With ωB97M-V//ωB97X-D3(BJ), we obtain for the gas-phase dipolar dissociation e⁻ + W(CO)2(NH3) → W(CO)(NH3)⁻ + CO⁺ + e⁻ (remark: not checked against measurements; spin-contaminated) a 0 K thermochemical threshold energy of 15.65 eV.

With r²SCAN-D4//ωB97X-D3(BJ), we obtain for the gas-phase dissociative electron attachment e⁻ + PEt3 → PEt2⁻ + C2H5 (remark: not checked against measurements) a 0 K thermochemical threshold energy of 2.03 eV.

Calculations on the gas-phase electron-impact dissociative ionization SiClBr3 + e⁻ → Cl⁺ + SiBr3 + 2e⁻ with r²SCAN-D4//ωB97X-D3(BJ) (remark: not checked against measurements) yield a 0 K thermochemical threshold energy of 17.38 eV.

With CCSD(T)//ωB97X-D3(BJ), we obtain for the gas-phase electron-impact dissociative ionization MoO2I2 + e⁻ → I⁺ + MoO2I + 2e⁻ (remark: not checked against measurements; some of this molecule's thresholds have a large triples correction; includes a large, rough spin-orbit shift) a 0 K thermochemical threshold energy of 13.12 eV.